When IrTaGe (F-43m) is calculated with PET-OMat-S (machine-learned potential), the wavenumber of the lowest-lying optical phonon at the Brillouin zone centre (negative if imaginary) is 177.8 1/cm, the directionally averaged lattice thermal conductivity κL at room temperature is 21.45 W/mK and the orientation-averaged phonon thermal conductivity at room temperature for isotopically pure material is 21.89 W/mK.
We ran PET-OMat-S+D3(BJ) (machine-learned potential) on ZnNaRbS₂ (C2/c) and found that its wavenumber of the lowest-lying optical phonon at the Brillouin zone centre (negative if imaginary) is 38.84 1/cm.
When TiMnRhGe (F-43m) (+1.6% biaxial strain in the (001) plane) is calculated with DFT-LDA, the wavenumber of the lowest-lying optical phonon at the Brillouin zone centre (negative if imaginary) is 208.2 1/cm.
We ran PET-OMAD-S (machine-learned potential) on RbKS (P4₂/mmc) and found that its wavenumber of the lowest-lying optical phonon at the Brillouin zone centre (negative if imaginary) is 56.88 1/cm.